First-principles data

ordered Mg0.5Zn0.5O (space group Pmmn, no. 59), uniaxially strained by +3.6% along [001] | r2SCAN meta-GGA | longest distance from O to its first shell of neighbours 2.195 Å | mean transverse strain -0.872 %
monoclinic HfO2, biaxial ε_∥ = +1%, (010) plane | DFT (PBEsol) | longest distance from O to its first shell of neighbours 2.254 Å | strain normal to the (010) plane -0.835 %
TiSiO4 (space group P2, no. 3), uniaxially strained by +3% along [001] | DFT (PBEsol) | longest distance from O to its first shell of neighbours 1.809 Å | mean transverse strain -0.351 %
HfNbTi2O8 (hafnium niobium titanium oxide) (space group Cmm2, no. 35), uniaxially strained by +2% along [100] | DFT (PBEsol) | longest distance from O to its first shell of neighbours 2.075 Å | mean transverse strain -0.288 %
beta-TaNO (space group P21/c, no. 14), uniaxially strained by +1.5% along [100] | DFT-LDA | longest distance from O to its first shell of neighbours 2.128 Å | mean transverse strain -0.394 %
TiV3O8 (titanium vanadium oxide) (space group P2/m, no. 10), biaxial ε_∥ = +0.5%, (001) plane | r2SCAN meta-GGA | longest distance from O to its first shell of neighbours 2.005 Å | strain normal to the (001) plane -0.613 %
IrMoO5 (space group Pmma) | r2SCAN meta-GGA | longest distance from O to its first shell of neighbours 2.336 Å
TaNbW2O8 (tantalum niobium tungsten oxide) (space group Cmm2, no. 35) | r2SCAN meta-GGA | longest distance from O to its first shell of neighbours 2.132 Å